SOGGA predicts that a (001)-oriented surface of YNiGa2 (space group No. 63) (6.6 Å slab) has a density of states within about 0.2 eV of the Fermi level of 0.854 states/eV per atom.

DFT-PBEsol gives the (110) surface of Zr4FeGa (space group P4/mcc) (4.6 Å film) a surface energy of 1.8 J/m2.